Calculated properties

Crystal, System, Functional, Remark, Shortest adsorbate–surface F–Hf distance [angstrom], Largest Δr(C–F) upon adsorption [angstrom], Largest Δr(C–H) upon adsorption [angstrom]
CHF3 adsorbed on OH-terminated amorphous HfO2 (6.7 OH nm⁻²), "molecular adsorbate, areal density 0.84 nm⁻²", r2SCAN+rVV10, "one small patch, and a learned potential made the glass", 2.69, 0.023, -0.002